DFT results

Q: What does r2SCAN give for N3 Ti2 V1 (No. 139)?
A: The energy of formation is -1.72 eV/atom.